Computed values

When the (110) facet of chalcopyrite AgGaSe₂ (slab thickness = 6.3 Å) is calculated with PET-MAD-S 1.6 (machine-learned potential), the surface energy is 0.37 J/m2.